Calculated properties

Within DFT (r2SCAN), a neutral Al vacancy (next to 2 Al, 4 Cu and 6 Ta) in TaCuAl (space group Amm2) (36-atom cell, from the pure elements) is found to have a formation energy of 3.41 eV.

Neutral B on the Ga site (B_Ga) in calcite-type gallium borate (40-atom cell, chemical potentials of the pure elements) was studied in DFT-PBE, where its formation energy equals 1.30 eV.